1. free-standing graphene membrane with a 21.8° 5-7 tilt grain boundary and one H atom: rev-vdW-DF2 on r2SCAN+rVV10 geometries (remark: r2SCAN+rVV10 missed the one such barrier measured; bonds of the sheet break open; partly strain, at r2SCAN+rVV10's lattice constant) energy of the penetration transition state with respect to the isolated atom 1.24 eV, energy at the through-sheet transition state with respect to half a H2 molecule 3.66 eV, E_TS for crossing the sheet vs an adatom on the pristine sheet 2.19 eV